Simulation summary

Q: What does MVS give for a 2D form of rhombohedral BaPbI (R-3m, #166) (N = 2 layers)?
A: The workfunction is 4.81 eV.

Q: What does PBEsol give for the tetragonal WCo2Ni (100) surface (I-4m2, #119) (3.5 Å thick layer) (remark: doubtful: this method may have relaxed the cell to another structure than the given one)?
A: The largest local magnetic moment (spin contribution) is 1.308 μB.

Task: estimate the PBEsol result for the monoclinic Bi3SeS3 (010) surface (P2_1/m, #11) (7.7 Å thick layer).
Answer: VBM depth below vacuum 4.58 eV

Q: What does HSE06 give for In-site Mg (next to 2 P and 2 Sb) in monoclinic In2Ga3P2Sb3 (Cm, #8) (1 out of 6)?
A: The calculated width of the largest electronic gap close to EF is 0.614 eV and the calculated gap between the highest occupied and lowest unoccupied levels is 0.000 eV.

Task: estimate the PET-OMat-S (machine-learned potential) result for Ni-site Si in delta-Al3Ni2 (P-3m1, #164) (1 out of 18).
Answer: substitution energy 1.63 eV

Task: estimate the HSE12s result for the tetragonal Y3ZnGa2 (110) surface (P4/mmm, #123) (7.4 Å thick layer) (remark: doubtful: the cell's symmetry or starting geometry may have kept it from a lower structure).
Answer: N(E) within ~0.2 eV of EF 0.678 states/eV per atom

Q: What does BEEF-vdW give for the monoclinic La3In2Ga2 (010) surface (C2/m, #12) (4.1 Å thick layer)?
A: The N(E) within ~0.2 eV of EF is 1.287 states/eV per atom.

Q: What does v2-sregTM give for the monoclinic Sc5SeS5 (100) surface (C2/m, #12) (5.5 Å thick layer)?
A: The N(E) within ~0.2 eV of EF is 0.456 states/eV per atom.

Task: estimate the HSE06 result for the tetragonal HgP2 (001) surface (P4_32_12, #96) (14.7 Å thick layer).
Answer: calculated minimum direct band gap 2.106 eV

Task: estimate the vdW-DF-cx result for a sheet of ZrSnSe4 (Pmn21) (3 layers).
Answer: N(E) within ~0.2 eV of EF 0.288 states/eV per atom

Task: estimate the r²SCAN result for BaAg2Al (R-3m).
Answer: formation energy -0.26 eV/atom

Q: What does r²SCAN give for orthorhombic NiPdSn8 (C222, #21)?
A: The mean nearest-neighbour (NN) distance of nickel for a coordination number of 8 is 2.712 Å.

Task: estimate the TM result for the neutral La self-interstitial in trigonal La2Pd6Sn (P-3, #147) (supercell of 27 atoms) (remark: doubtful: the average over energy may be far from the value at the Fermi level itself, and can even change the other way).
Answer: N(E) within ~0.4 eV of EF 0.510 states/eV per atom

Q: What does optB88-vdW give for a 2D form of monoclinic Al3B5N5P3 (Cm, #8) (N = 2 layers) (remark: doubtful)?
A: The VBM depth below vacuum is 5.11 eV.

Q: What does LDA give for Ga-site Si (site 3 of 3) in orthorhombic Ga3AlNP3 (Pmm2, #25) (1 out of 12) (remark: doubtful: it includes the strain energy of another functional's geometry)?
A: The substitution energy is 0.79 eV.

Task: estimate the r²SCAN result for Ga4Al6P2Sb3As5 (C2).
Answer: formation energy -0.44 eV/atom

Task: estimate the PBEsol result for cubic ScZrPtPd (F-43m, #216).
Answer: softest optical mode frequency at q = 0 (negative if unstable) 48.38 cm^-1

Q: What does HLE16 give for the orthorhombic InGa4Sb5 (100) surface (Imm2, #44) (8.8 Å thick layer)?
A: The VBM depth below vacuum is 5.77 eV.

Task: estimate the PBEsol result for La-site Ba in monoclinic La2AgF8 (C2/m, #12) (1 out of 6).
Answer: substitution energy 3.93 eV

Task: estimate the PBEsol+DMFT result for the tetragonal YNi4As2 (001) surface (P4_2/mnm, #136) (3.7 Å thick layer).
Answer: max. long-lived d moment (PM state) 0.167 μB, max. instantaneous d moment 1.003 μB and m*/m_band 1.644

Task: estimate the DD-PBE0 result for neutral Ir on the Ta site in monoclinic TaIrO4 (C2/m, #12) (supercell of 48 atoms).
Answer: calculated gap between the highest occupied and lowest unoccupied levels 0.643 eV, M_tot per cell 2 μB and largest local magnetic moment (spin contribution) 0.439 μB

Task: estimate the r²SCAN result for the orthorhombic tricopper germanide (100) surface (8.3 Å thick layer).
Answer: N(E) within ~0.2 eV of EF 0.258 states/eV per atom

Task: estimate the vdW-DF2 result for Ti4Ni7AgAl4 (P-43m).
Answer: formation energy -0.52 eV/atom

Q: What does r2SCAN+D3(BJ) give for Sb-site Pb (site 3 of 3) in trigonal Sb2Se (P-3m1, #164) (1 out of 24) (remark: doubtful)?
A: The lattice constant c is 17.21 Å.